At the r²SCAN level, NiFeYGeSi in Imm2, orthorhombic shows a density of 6.44 g/cm³, an energy above competing phases of 38 meV/atom, a cohesive energy of 5.04 eV/atom and a states at Fermi level of 0.57 per eV per atom. At the HSE level, Li13Sb3Te2 in C2/m, monoclinic shows a calculated band gap of 1.68 eV. According to r2SCAN+rVV10, YNiI in P-3m1 has a calculated band gap of 0.00 eV. According to r2SCAN+rVV10, magnesium zinc antimonide (Mg2ZnSb2) in P3m1, trigonal has a density of 4.86 g/cm³, an energy above competing phases of 12 meV/atom and a cohesive energy of 2.51 eV/atom.